HSE06 hybrid DFT gives In₂PN [Pmc2₁, No. 26] (remark: doubtful: it includes the strain energy of another functional's geometry) an energy of mixing from InN and InP in the P63mc structure of 110.5 meV/atom.